HSE06 gives a (110)-oriented surface of Al5RhIr4 [P4/mmm] (thickness t = 4.2 Å) (remark: doubtful: it includes the strain energy of another functional's geometry) a surface energy of 2.42 J/m2. r2SCAN+D4 predicts that a (010)-oriented surface of TlNa2As [P2_1/m] (thickness t = 9.1 Å) has a surface energy of 0.47 J/m2. SevenNet-l3i5 (machine-learned potential) predicts that a (110)-oriented surface of HfY2P3 [I4/mmm] (thickness t = 13.6 Å) has a surface energy of 0.64 J/m2. PBEsol predicts that a (11-20)-oriented surface of SnIn2SrO6 [R-3] (thickness t = 8.3 Å) has a surface energy of 1.04 J/m2.